Calculated properties

According to DFT-r2SCAN, an O atom (bonded to 1 In, 1 Ga and 1 Zn; 3.13 Å from the defect) at an O vacancy (charge +2; the missing O was bonded to 2 In and 2 Ga; nearest metals Ga at 2.2 Å, In at 2.3 Å, Ga at 2.3 Å, In at 2.7 Å and Zn at 3.0 Å) in amorphous InGaZnO4 (remark: such values missed their lab check; a learned potential made the glass; includes a lasting rearrangement of the glass) has a C_Q (e²qQ/h) of ¹⁷O of 4.02 MHz and an asymmetry ηQ of the quadrupole coupling tensor of 0.53.
According to r2SCAN + SOC, Zr2CuSi4 in Cmcm (r2SCAN-optimized geometry with lattice parameters c < a < b) has a Sharvin conductance per unit area through the (111) plane of 0.334 ×10¹⁵ S/m².
At the rev-vdW-DF2 level, an adsorbed cobalt cluster of 3 atoms on clean MgO(100) (lowest-energy structure found, unreacted with the surface) (remark: the same calculation in r2SCAN+rVV10 missed its lab check; a cluster changed between flat and heaped in this method; the flat form isn't level) shows a binding energy per atom relative to isolated adatoms (positive = bound) of 1.33 eV, a ΔE for detaching one adatom to infinite separation on the surface of 2.11 eV, a formation energy per atom with respect to bulk metal of 2.52 eV and a cohesive energy per atom of the adsorbed cluster, including its bonding to the surface, vs. free atoms (positive = bound) of 2.65 eV.
According to r2SCAN+rVV10, the reaction Si-O + HCl → Si-Cl + H-O of one molecule with one Si-O bond in amorphous SiO2 with one OH group to six Si (modelled as Si36O75H6) (at one 1.61 Å bond picked for a low transition state, with the attacked Si bonded to 4 O, and the leaving O to 2 Si at an angle of 140° to the bond, with the molecule beside it, before it reacts) (remark: the glass is a bond-switching model) has a Bader effective charge of the Si being attacked of 3.27 e, a leaving O Bader charge of -1.62 e, a QTAIM charge of the molecule's Cl atom of -0.32 e and a Bader charge q(H) of the transferred atom of 0.33 e.
According to DFT-r2SCAN, a C–La defect pair (CO–LaAl) in sapphire (Al2O3) (charge 0, C1 symmetry, local vibrational mode: the highest of 2) (remark: its lab check passed, but had no case like this) has a change in harmonic wavenumber when the defect's carbon-12 atom is replaced by carbon-13 of -28.4 cm^-1.
At the ωB97M-V//ωB97X-D3(BJ) level, the process IrOF(g) + e⁻ → IrF(g) + O⁺(g) + 2e⁻ (remark: not checked against measurements; includes a large, rough spin-orbit shift) shows a 0 K thermochemical limit for the reaction of 19.29 eV.
At the r2SCAN+rVV10 level, the band of the bend of OH bonded to two Zr (the higher in wavenumber of 2 such; 4 modes per cell) at the reacting site before the step O-H* + MoO2Cl2 → O-MoO2Cl* + HCl on ZrO2(-111) (monoclinic, hydroxylated, 4.5 bridging OH/nm²) (lateral cell size 1.3 nm²) (remark: such values missed their lab check in r2SCAN+rVV10) shows an intensity-weighted harmonic frequency ΣI_iω_i/ΣI_i of 771 cm^-1 and a harmonic vibrational frequency upon H-to-D isotopic substitution of 572 cm^-1.
According to PBE0-D3(BJ), the gas-phase reaction AlH2(nPr) → AlH + C3H8 (remark: not checked against measurements) has a ΔH‡ (298 K), one step of 227.3 kJ/mol and an entropy change from reactants to transition state at 298 K and 1 bar, one step of -20 J/(mol K).
According to RPBE + dilute-defect thermodynamics with r2SCAN vibrations, an Al antisite on the Nb site (AlNb) in Al3Nb in I4/mmm (tetragonal D0_22-ordered, space group I4/mmm (No. 139)) (remark: not checked against measurements) has a log10 of the equilibrium defect concentration per lattice site at 400 °C in the stoichiometric crystal of -17.6, a log10 of the equilibrium defect concentration per lattice site at 400 °C with 0.2 at.% excess Al of -5.7 and a log10 of the equilibrium defect concentration per lattice site at 400 °C with 0.2 at.% excess Nb of -26.6.
According to HSE06-D3//r2SCAN+rVV10, SiH(NMe2)3 adsorbed on chlorinated monoclinic HfO2(-111), with 2.3 terminal Cl and 6.9 bridging Cl per nm² (non-dissociative adsorption, θ = 0.76 nm⁻²) (remark: not checked against measurements) has an E_slab+ads − E_slab − E_ads,free of -0.82 eV.
At the r2SCAN+rVV10 level, polar orthorhombic (Pca21) HfO2 with Sc on 12.5% of the cation sites and F on 6.25% of the anion sites (stress-free, one quasi-random Hf28Sc4O60F4 cell, uniform polarization reversal with the polar and spacer layers swapping roles) (remark: not checked against measurements; another path to the same state is lower) shows a ferroelectric switching barrier of 114.1 meV per formula unit.
At the TASK on r2SCAN+rVV10 geometries level, 2H-WS2 (P63/mmc) with P on 2.08% of the S sites (7.7×10²⁰ cm⁻³) (bulk layered crystal, periodic array of neutral dopants, at the undoped r2SCAN+rVV10 lattice, no spin-orbit coupling) (remark: the same calculation in HSE06 missed its lab check) shows a computed bandgap shift upon doping, measured between the host-like band edges of -0.090 eV.
According to HSE06 on r2SCAN geometries, a Ga atom (bonded to 4 O; 3.78 Å from the defect) at interstitial H (charge -1; as a hydroxyl; nearest metals Ga at 2.5 Å, In at 2.7 Å, In at 3.0 Å, In at 3.0 Å and In at 3.3 Å) in amorphous In-Ga-Zn oxide (In:Ga:Zn = 3:1:1) (remark: such values missed their lab check; a learned potential made the glass; it may ionize in a larger cell; metals trap two of the electrons, and in HSE06 such forms are almost never as stable as charge +1; includes a lasting rearrangement of the glass; the sign means little, as η is near 1) has a ⁷¹Ga QCC (C_Q) of -24.9 MHz.
At the scalar-relativistic r2SCAN level, a single gas-phase pair of neutral Fe and Tl atoms (lowest state identified, negative values mean the thallium end is negative) shows a μ at 2.4 Å separation of 0.07 D.
At the ωB97X-D3(BJ) level, gaseous CaF2⁺ (doublet, cation of: calcium difluoride) shows a zero-point energy of 0.078 eV.
According to r2SCAN with HSE06 band edges + a polaron self-interaction correction, La incorporated on the Si sublattice (LaSi) in α-Si3N4 (Wyckoff position 6c, coordinated by 4 N at an average distance of 1.74 Å) (remark: less sure for a partly filled d or f shell; the host's gap may be too narrow; this method missed its lab check) has a transition level ε(0/-) measured from the VBM of 2.66 eV and a transition level ε(0/-) measured down from the CBM of 3.47 eV.